First-principles data

Formula; Symmetry; System; Theory; Remark; Result
Ge3Si3N8; Pm, monoclinic; aluminum on the germanium site (Al_Ge) (site 3 of 3), 16.7% Al; GGA-PBE; -; "lattice constant a 7.900 angstrom; b 3.012 angstrom; unit-cell edge length c 7.904 angstrom; mean dopant–neighbour distance over the 4 closest atoms 1.839 angstrom; ΔV/V (per-atom volumes) 0.265 %"
CoFe; P-6m2; (11-20) surface, 3.6 Å film; GGA-PBEsol; doubtful; largest atomic spin magnetic moment 2.846 μB
chromium(III) oxychloride; -; sheet; HSE; -; "computed widest band gap in the vicinity of the Fermi level 3.418 eV; computed gap between the highest occupied and lowest unoccupied levels 3.418 eV; largest atomic spin magnetic moment 2.917 μB"
Sn2S3Se; Pm, monoclinic; sheet, 1 layer; r²SCAN+rVV10; doubtful; CBM effective mass 0.35 m0
Ca2Zn2S3Se; P3m1, trigonal; (11-20) surface plane, 10.4 Å film; DFT-LDA; doubtful: it includes the strain energy of another functional's geometry; surface formation energy 0.45 J m-2
NiCu4; C2/m; (100) surface, 3.6 Å film; MACE-MPA-0 (machine-learned potential); -; surface formation energy 1.56 J m-2
In3Sb2As; P21, monoclinic; neutral antimony vacancy (V_Sb) (site 2 of 2), 24-atom cell, from the pure elements; GGA-PBEsol; doubtful: it includes the strain energy of another functional's geometry; ΔE_f 2.27 eV
vacancy-ordered double perovskite cesium hexachlorotungstate(IV); -; (110) surface plane, 14.3 Å film; GGA-PBEsol; -; electronic density of states near the Fermi level (within about 0.2 eV) 1.421 states/eV per atom